First-principles data

trigonal In4Al4AsN7 (space group P3m1) was studied in PBEsol, where its density equals 5.408 g/cm³, its mean distance to the nearest neighbour equals 1.997 Å, its lattice constant a equals 3.406 Å, its lattice constant c equals 22.62 Å, its mean distance from N to its 4 nearest neighbours equals 2.062 Å and its mean distance from As to its 4 nearest neighbours equals 2.415 Å. monoclinic ordered Al0.5In0.5N (space group P2/m) was studied in r²SCAN, where its density equals 6.691 g/cm³, its mean distance to the nearest neighbour equals 2.128 Å, its lattice constant a equals 5.427 Å, its lattice constant b equals 3.080 Å, its lattice constant c equals 7.564 Å and its β of the conventional cell equals 90.09 °. orthorhombic KSn2SiP3 (space group Pmc2_1) was studied in PBE, where its density equals 3.449 g/cm³, its mean distance to the nearest neighbour equals 2.580 Å, its lattice constant a equals 3.848 Å, its lattice constant b equals 19.77 Å, its lattice constant c equals 10.06 Å and its mean distance from Sn to its 3 nearest neighbours equals 2.604 Å. Within PBEsol, Li2In2TaNb3N8 (space group C222) is found to have a density of 7.996 g/cm³, a mean distance to the nearest neighbour of 2.137 Å, a lattice constant a of 6.172 Å, a lattice constant b of 8.865 Å, a lattice constant c of 6.189 Å and a mean distance from Ta to its 6 nearest neighbours of 2.140 Å.